First-principles data

CuGa2Te4 (space group P-42m) by r2SCAN -> reflectance at 589 nm 25.29 %, refractive index at 589 nm 2.954, refractive index at 193 nm 1.715, extinction coefficient at 193 nm 2.077